Calculated properties

crystal  case  theory  remark  ⟨σ_ion v⟩ for Maxwellian electrons at kT_e = 2 eV [m³/s]  ⟨σ_ion v⟩ for Maxwellian electrons at kT_e = 3 eV [m³/s]  ⟨σ_ion v⟩ for Maxwellian electrons at kT_e = 5 eV [m³/s]  ⟨σ_ion v⟩ for Maxwellian electrons at kT_e = 10 eV [m³/s]
gaseous InMe3(PMe3)  name: trimethyl(trimethylphosphine)indium  binary-encounter-Bethe (BEB) theory on G0W0 levels//ωB97X-D3(BJ)  not checked against measurements  1.1e-15  7.5e-15  4.4e-14  2.1e-13